Crystal	Space group	Functional	Result
Ti2CSe	R3m, No. 160	DFT (r2SCAN)	Ti 3d orbital occupancy per atom 2.9; titanium 3d band centre (filled states only, Fermi level at zero) -3.04 eV; C 2p orbital occupancy per atom 3.4; carbon 2p band centre (filled states only, Fermi level at zero) -3.72 eV; Se 4p orbital occupancy per atom 4.6; selenium 4p band centre (filled states only, Fermi level at zero) -4.76 eV
TiPtZnAl	F-43m, No. 216	DFT (r2SCAN)	Al 3p orbital occupancy per atom 2.9; aluminum 3p band centre (filled states only, Fermi level at zero) -4.37 eV